DFT results

With DFT (r2SCAN), we obtain for Lu2Mo3O12 (C2/c) (at 300 K) a phonon thermal conductivity of 1.5 W m-1 K-1, a lattice thermal conductivity without isotope scattering of 1.5 W m-1 K-1, a lattice thermal conductivity at a crystallite size of 100 nm of 1.3 W m-1 K-1, a lattice thermal diffusivity of 0.63 mm²/s, a heat capacity at constant volume (Cv) of 2.38 MJ/(m³ K) and a heat-capacity-weighted anharmonic phonon linewidth as a percentage of frequency of 3.7.
With r²SCAN+rVV10, we obtain for monoclinic Pd2GeO6 (#12) (at 300 K) a phonon thermal conductivity of 71 W m-1 K-1, a lattice thermal conductivity without isotope scattering of 75 W m-1 K-1, a lattice thermal conductivity at a crystallite size of 100 nm of 32 W m-1 K-1, a lattice thermal diffusivity of 27 mm²/s, a heat capacity at constant volume (Cv) of 2.59 MJ/(m³ K) and a heat-capacity-weighted anharmonic phonon linewidth as a percentage of frequency of 0.60.